molybdenum [Im-3m, no. 229], cleavage along a (100) plane doped with Ga at Mo sites, 1 Ga per 4 primitive in-plane unit cells (planar density 2.52 × 10¹⁴ cm⁻²), electrically neutral cell, fracture plane between layers initially 1.58 Å apart by r²SCAN (remark: this method missed its lab check; r2SCAN probably overstates the clean faces' magnetism) => E<sub>seg</sub> per Ga atom (bulk → relaxed cleavage surface, negative values weaken cohesion) -1.82 eV, relative change in relaxed work of separation with respect to the pure crystal -10.8 %